We ran DFT (PBEsol) on a (10-10) slab of K2TiF6 (space group P-3m1) (d_slab = 9.9 Å) and found that its E_vac − E_CBM is 2.5 eV. When a two-dimensional (2D) nanosheet of 3R-MoS2 (space group R3m) (thickness of 2 layers) is calculated with PBE0@PBE (remark: doubtful), the E_vac − E_CBM is 3.6 eV. Measurements on MoS2 (P63/mmc) find an electron affinity of 4 eV.